DFT results

[DFT (PBEsol)] NaLa2Se3 (P-3m1, trigonal): ΔEf = -1.8 eV per atom